Simulation summary

Within r2SCAN+rVV10, the reaction MoCl5 → MoCl4* + Cl* at a full inhibitor layer of butanal (bound by butanal → C4H7O* + ½ H2; 4.0 per nm²), less one molecule per cell, on W (110), bare (1.48 nm² surface unit cell) (remark: not checked against measurements; other bonds change too; the inhibitors move aside, over an unknown barrier) is found to have a transition-state energy (relative to the separated reactants) of -3.88 eV, an activation barrier (from the adsorbed state) of 0.78 eV, a shift of the transition-state energy by the inhibitor (inhibited less uninhibited surface, each at its best site) of 2.88 eV and a reaction energy (from the separated reactants to the adsorbed products) of -3.86 eV.